GeSi₃O₈ (P312), P312-ordered, unlike-pair fraction 38% / MACE-MPA-0 (machine-learned potential) / energy relative to the P3 order -0.589 meV/atom